Simulation summary

* two-atom system of uncharged Ni and Y in free space, lowest electronic state found, positive if the Y end is positive: scalar-relativistic r2SCAN permanent dipole moment (PDM) at R = 0.25 Å 1.83 D, permanent dipole moment (PDM) at R = 0.3 Å 5.76 D, permanent dipole moment (PDM) at R = 0.35 Å 5.11 D, permanent dipole moment (PDM) at R = 0.4 Å 3.49 D, permanent dipole moment (PDM) at R = 0.45 Å 2.18 D, permanent dipole moment (PDM) at R = 0.5 Å 1.56 D
* gaseous bis(benzene)molybdenum (Mo(C6H6)2), C atom (bonded to H, 2 C and Mo; one of 12 alike), isolated molecule: r2SCAN ΔSCF on r2SCAN+rVV10 geometries (remark: its lab check passed, but lacked some of these elements) binding energy Eb of the carbon 1s level with respect to the vacuum level on a scale anchored to one measured peak 289.95 eV, shift in C 1s core ionisation energy relative to carbon attached to 4 H in CH4 gas -0.89 eV, C 1s initial-state shift vs. C bound to 4 H in CH4(g) 0.98 eV, final-state relaxation contribution to the C 1s chemical shift from carbon bonded to 4 hydrogen atoms in the free CH4 molecule -1.87 eV
* amorphous oxide with a metal composition of In:Ga:Zn = 1:3:6, Ga atom (with a share of the trapped electrons; neighbours O at 1.87, 1.91 and 1.96 Å; nearest metal In at 2.73 Å; 4.15 Å from the defect) at interstitial H (charge -1; as a hydroxyl; nearest metals Ga at 2.4 Å, Zn at 2.6 Å, In at 2.7 Å, In at 2.7 Å and Zn at 3.0 Å): HSE06 on r2SCAN geometries (remark: such values missed their lab check; a learned potential made the glass; metals trap two of the electrons, and in HSE06 such forms are almost never as stable as charge +1) ⁷¹Ga quadrupole coupling constant (C_Q) 17.8 MHz, EFG asymmetry parameter η 0.63
* conversion of SiHF(SiH3)2 and H2O to SiF(OH)(SiH3)2 and H2 in an aqueous medium, undissociated molecules at 1 mol/L in pure water, no explicit solvent: PBE0-D3(BJ)/SMD//B3LYP-D4 (remark: checked against only a few measurements) free energy of reaction ΔGr (T = 25 °C) -67.2 kJ mol⁻¹
* dissociative attachment of a free electron to CuCl(NH3) (gas phase, products Cu(NH3)⁻ and Cl): ωB97M-V//ωB97X-D3(BJ) (remark: not checked against measurements) 0 K thermochemical limit for the reaction 4.76 eV
* aqueous conversion of [Fe(H3SiO4)2(H2O)4]⁺ (octahedral, sextet, ligand bound by 2 O, protonated at O ×6) to [Fe(H3SiO4)2(H2O)3]⁺ (trigonal bipyramidal, sextet, ligand bound by 2 O, protonated at O ×6), balanced by liquid water; ligand, in any protonation state: silicate: r2SCAN-D4/SMD//B3LYP-D4 with no outer waters (remark: not checked against measurements) ΔG° at 25 °C 5.2 kJ mol⁻¹
* diamond cubic elemental silicon, Y on a lattice site, charge +1: r2SCAN meta-GGA (remark: such values missed their lab check; one k-point can split like atoms by about 0.3 eV; the frozen core may make Si's shifts 10 to 20% too large) initial-state chemical shift of the silicon 2p binding energy for one atom 4.3 Å from the centre of the defect, referenced to the perfect lattice 0.30 eV
* bare TiN(100), C6H6 adsorbed, 1.16 nm² cell, gas at 10 Pa: transition-state theory on r2SCAN+rVV10 (remark: not checked against measurements) log10 of the equilibrium fractional coverage by the intact molecule at 250 °C, ignoring reactions -4.2
* amorphous Si3N4 with 4.3 NH2 and 4.3 NH per nm², reaction C2H2N3* + H2 → triazole + H* at a full inhibitor layer of 1,2,4-triazole (bound by triazole + NH2* → C2H2N3* + NH3; 3.4 per nm²), 1.16 nm² cell, gas at 10 Pa: transition-state theory on HSE06-D3(BJ)//r2SCAN+rVV10 (remark: r2SCAN+rVV10 missed its lab check on layers' densities and losses; its edge-sharing tetrahedra may be unusually reactive; one patch of a glass that a learned potential made; the slab has a lower form) Arrhenius activation energy of the reaction from the adsorbed state at 250 °C 3.10 eV, log10 of the rate constant from the adsorbed state in s⁻¹ at 250 °C -16.8, log10 of the reactive sticking probability at 250 °C -30.1
* dissociation of AlH(hfac)* into AlH* and hfac* on Ru(0001), hfac: hexafluoroacetylacetonate: harmonic transition-state theory on rev-vdW-DF2 (remark: this method missed its lab check on barriers) log10 of the forward rate constant in s⁻¹ at 200 °C 0.2, log10 of the forward rate constant in s⁻¹ at 300 °C 2.5, log10 of the forward rate constant in s⁻¹ at 400 °C 4.1, log10 of the reverse rate coefficient in s⁻¹ per surface site at 300 °C, for unit coverages of the reacting species 10.8
* Au in Fm-3m, Mo on Au's site at the coherent twin boundary on (111): r2SCAN meta-GGA QTAIM charge of Mo in the site adjacent to the fault plane 1.07 e, nearest-neighbour distance of Mo at the site closest to the fault plane 2.894 Å, QTAIM charge of Mo at a site remote from the fault 1.07 e, shortest bond length of Mo in the bulk-like region away from the fault 2.894 Å, defect relaxation volume away from the fault, in the bulk-like region -0.1 Å^3
* BHOC(CF3)(CHC(CF3)(O))_ad → hfac_ad + BH_ad at the copper (111) surface, hfac: hexafluoroacetylacetonate: r2SCAN+rVV10//rev-vdW-DF2 (remark: the same calculation in rev-vdW-DF2 missed its lab check) activation barrier relative to the adsorbed reactant 1.40 eV
* rhombohedral BaTiO3 in R3m, Al on Ti's site, in the growth that favours it most, with chemical potentials relative to the elements of -7.01 eV for Al and -8.9 eV for Ti: r2SCAN with HSE06 band edges (remark: not checked against measurements) formation energy in the +1 charge state with the Fermi level at the valence band maximum 1.11 eV, formation energy in the -1 charge state with the Fermi level at the valence band maximum 2.53 eV, formation energy ΔEf with the Fermi level at the center of the bandgap 0.55 eV
* two-atom system of uncharged Ge and W in free space, lowest electronic state found, spin-unrestricted: scalar-relativistic Hartree-Fock (remark: unlike r2SCAN's) net number of unpaired electrons at 1 Å 2, net number of unpaired electrons at 1.3 Å 4
* amorphous oxide with a metal composition of In:Ga:Zn = 2:2:1, O atom (bonded to 2 Ga and 2 Zn; 2.52 Å from the defect) at interstitial H (charge -1; as H on metal; nearest metals Ga at 1.7 Å, Zn at 1.8 Å, Zn at 2.7 Å, Ga at 3.0 Å and Ga at 3.1 Å): r2SCAN meta-GGA (remark: such values missed their lab check; a learned potential made the glass; usually not the lowest form at this charge) ¹⁷O quadrupole coupling constant (C_Q) -2.88 MHz, EFG asymmetry parameter η 0.72
* adsorbate-free Pd(111), etch step Cl2(g) → 2 Cl (each on 3 Pd) (Cl2 breaking its Cl-Cl bond), 1.05 nm² cell: r2SCAN+rVV10 (remark: r2SCAN+rVV10's magnetism here may be an artefact) zero-point energy correction to the reaction energy, from separated reactants to product 0.02 eV
* hexagonal TaN (tantalum(III) nitride) in #187, self-supporting film (orientation (0001), thickness 1.88 nm), 13 atomic layers, both faces Ta-terminated, 300 K, current along [11-20]: r2SCAN meta-GGA (remark: not checked against measurements; magnetic here, unlike the bulk, perhaps spuriously; functionals differ widely on its moments; another spin state competes) ballistic-limit G/W 6.67 G₀/nm, G_ballistic/A 0.276 ×10¹⁵ S/m², (G_bal/A)/(G_bal/A)_bulk 7.71, conductivity normalised by its bulk value at the same constant τ 7.64, ratio of majority-spin to total ballistic conductance 19 %
* gas-phase dissociation norbornadiene → C7H7 (SMILES C1=CC2C=C[C]1C2) + H, parent molecule: bicyclo[2.2.1]hepta-2,5-diene: B2GP-PLYP-D3(BJ)//ωB97X-D3(BJ) (remark: not checked against measurements) dissociation energy at 0 K 4.58 eV
* Mo(CO)6 on the bare p(2×2)-reconstructed Ge(100) surface with buckled dimers, coverage 0.78 per nm², intact: ωB97M-V//r2SCAN+rVV10 (remark: the same calculation in r2SCAN+rVV10 missed its lab check; at best metastable, as a reacted form is lower in r2SCAN+rVV10) adsorption energy (negative if bound) -0.60 eV
* monoclinic intermetallic AuAl in #11, vacancy-mediated Al self-diffusion jump, 3.43 Å jump with fractional vector 0, -1, 0, from the 2e Al site whose nearest neighbor is Au at 2.59 Å to an equivalent one, cell with β = 92°: r2SCAN meta-GGA (remark: not checked against measurements) saddle-point energy relative to the initial state 0.68 eV
* wurtzite AlN in P63mc, interstitial C, charge 0, Cs symmetry, local vibrational mode: the only one, mainly a stretch of N-C: RPBE at r2SCAN's lattice (remark: the ground state's spin is unsure) vibrational frequency in the harmonic approximation 1519 cm^-1
* isolated ruthenium adatom on the (111) surface of iridium subjected to 1.5% tensile biaxial strain: RPBE (remark: the same calculation in r2SCAN+rVV10 missed its lab check on metal adatoms; functionals disagree on its spin) adsorption energy referenced to the isolated gas-phase atom (negative if bound) -4.508 eV
* gas-phase reaction BBr3(NH3) → BBr3 + NH3: a collision-limit estimate on PBE0-D3(BJ) (remark: not checked against measurements) log10 k∞ (s⁻¹), upper bound, 200 °C 5.1, log10 k∞ (s⁻¹), upper bound, 300 °C 7.3, log10 k∞ (s⁻¹), upper bound, 400 °C 8.8
* monoclinic ZrO2 in P21/c, Cl on O's site next to a vacancy of O, charge -2, spin 1/2, on the O site with 4 Zr at a mean 2.21 Å and the O site with 3 Zr at a mean 2.09 Å, about C1 symmetry, nucleus: Zr with 7 O at 2.05 to 2.40 Å, 5.65 Å from the atom with the most spin: r2SCAN on HSE06 geometries (remark: not checked against measurements) quadrupolar coupling constant of ⁹¹Zr 23.8 MHz